Simulation summary

Crystal  Space group  System  Theory  Result
AgAu9Cu2  Cmmm  -  HISS  density of states within about 0.4 eV of the Fermi level 0.213 states/eV per atom; energy of mixing from Au3Cu and Au3Ag in the P4/mmm structure 15.06 meV/atom
Ca3Sc2HfAs6  C2/m  neutral Hf-on-As antisite (site 2 of 2), 36-atom cell  DFT (r2SCAN)  density of states within about 0.4 eV of the Fermi level 0.215 states/eV per atom
Ge4InNi3Y2  P-4m2  -  hybrid DFT (HSE06)  density of states within about 0.4 eV of the Fermi level 0.292 states/eV per atom
Co2B (dicobalt boride)  I4/mcm  P dopant on a B site (P_B), P doping level: 25%  optB88-vdW  density of states within about 0.4 eV of the Fermi level 1.089 states/eV per atom; spin polarisation near the Fermi level -45.94 %; net spin moment of the cell 6.367 μB; largest spin moment on one atom 0.824 μB